[r2SCAN meta-GGA] Ca5Pt2In (space group I4/mcm, No. 140): shear modulus = 21.6 GPa, Young's modulus = 55.2 GPa, Poisson ratio = 0.28, density = 5.28 g/cm³, hydrostatic bulk modulus = 41.7 GPa, universal anisotropy index = 0.57
[r2SCAN meta-GGA] Y2MnCuC (space group P4/mmm, No. 123): states at the Fermi level = 0.40 per eV per atom
[r2SCAN meta-GGA] NaScSiS4 (space group P2_1/m, No. 11): nearest neighbours (Si–S) = 2.08 Å, nearest neighbours (Sc–S) = 2.57 Å, nearest neighbours (Na–S) = 2.84 Å
[r2SCAN meta-GGA] BiInMoO6 (space group P-31c, No. 163): electron density of states mass = 1.4 m_e, effective density of conduction states at 300 K = 4.1e+19 per cm³, distance to the next conduction band = 0.60 eV, hole mass = 0.56 m_e, hole density of states mass = 0.54 m_e, effective density of valence states at 300 K = 1e+19 per cm³
[r2SCAN+rVV10 shifted to the HSE06 gap] C9H10BF3N3P (space group P21): onset of direct absorption at 1 per μm = 4.19 eV, calculated onset above band gap = 0.05 eV, onset of direct absorption at 10 per μm = 4.89 eV, direct absorption at 589 nm = 0.00 per μm, efficiency of an ideal solar cell 0.5 μm thick by direct absorption = 0.0 %
[r2SCAN meta-GGA] TiPt2Cu (space group I4/mmm): states at Fermi level with spin-orbit coupling = 0.44 per eV per atom, cohesive energy with spin-orbit coupling = 5.51 eV/atom
[GW (G0W0 from HSE06)] InSbTe3 (space group R3m, No. 160): calculated band gap = 0.3 eV
[r2SCAN+rVV10] Rb2B2S5 (space group Pnma): formation energy = -0.9 eV/atom